Calculated properties

When monoclinic TiTaO4 (P2_1/c, #14) is calculated with DFT (PBEsol), the softest optical mode frequency at q = 0 (negative if unstable) is 78.97 1/cm.

When a neutral In vacancy (site 1 of 4) in In4Ga2P5As (Pm) (24-atom cell) is calculated with PBEsol+D3(BJ) (remark: doubtful: the moment doesn't fit the electron count, so bands are partly filled on this k-mesh), the net magnetic moment of the simulation cell (spin only) is 0.802 μ_B and the maximum local spin moment is 0.201 μ_B.

We ran HLE16 on a monoclinic Na2HOBr(010) slab (P2_1/m, #11) (film thickness 3.7 Å) and found that its ionisation energy is 7.06 eV.

When monoclinic CsRbSb2S4 (C2, #5) is calculated with DFT-LDA, the calculated largest eigenvalue gap in the neighborhood of the Fermi level is 1.680 eV and the calculated HOMO-LUMO gap is 1.680 eV.

When CaCdPH (P63mc) is calculated with DFT (PBEsol), the formation energy from the elements is -0.61 eV atom⁻¹.

We ran r2SCAN meta-GGA on Ge_Sb (site 1 of 3) in monoclinic In7AlAs5Sb3 (Pm, #6) (1/6 substitution) and found that its substitutional energy is 1.07 eV.

When Bi_Te (site 1 of 2) in rhombohedral InSbTe2 (R3m, #160) (1/14 substitution) is calculated with r2SCAN meta-GGA, the cell parameter a is 4.343 Å, the c-axis lattice parameter is 24.01 Å, the average nearest-neighbor distance at the 6-coordinate dopant site is 3.194 Å and the volume change per atom is -2.414 %.

We ran BLYP on orthorhombic Sr2Ni3 (Immm, #71) and found that its formation energy from the elements is -0.15 eV atom⁻¹.

We ran HSE06 hybrid DFT on an orthorhombic KZrF5(100) slab (Immm, #71) (film thickness 10.4 Å) and found that its calculated bandgap is 7.98 eV.

We ran SCAN on neutral Ca_Cu (5-fold site) in tetragonal CaCu2P2 (P4/nmm, #129) (30-atom supercell, referenced to the pure elements) (remark: doubtful: it includes the strain energy of another functional's geometry) and found that its E_form is 0.83 eV.

When a tetragonal Ga2SnTe(110) slab (I-42d, #122) (film thickness 13.1 Å) is calculated with HISS+SOC, the calculated minimum direct band gap is 1.151 eV.

We ran DFT (PBEsol) on Re_Sb (next to 6 Se) in rhombohedral Sb2Se2Te (R3m, #160) (12.5% Re-doped) and found that its net magnetic moment of the simulation cell (spin only) is 0.000 μ_B and its maximum local spin moment is 0.000 μ_B.